First-principles data

## BeHgS2 (space group I-42d)
TPSS results
theoretical band gap: 1.58 eV